First-principles data

compound, method, interfacial energy σ [J m-2]
ZnTe(001) covered by Ca, r2SCAN, -3.66
Rh2Ge on BeTe(001), r2SCAN, 1.03
Ti3Rh5 on 4H-SiC(0001), r2SCAN, 1.47
Si(111) covered by Ta2C, r2SCAN, 1.25
N-terminated diamond(100) covered by Au, r2SCAN, 4.67
WB2 on GaAs(001), r2SCAN, 1.77
ZnO(000-1) covered by HfIr3, r2SCAN, -0.27
AlN(000-1) covered by VRh, r2SCAN, 1.93
Ni2In3 on ZnS(001), r2SCAN, 0.69
α-Ga2O3(0001) covered by CoGa3, r2SCAN, 1.08
α-Ga2O3(11-20) covered by Ru, r2SCAN, 3.04
AlGaAs2(001) covered by IrSi, r2SCAN, 1.47